## KIrF6 (space group R-3m)
HISS results
net moment: 0.25 μB/atom